DFT results

We ran EAM (force field) on a (0 1 0)-oriented surface of Cu3Al [P21/m] (5.4 Å film) and found that its surface energy is 1.50 J/m2.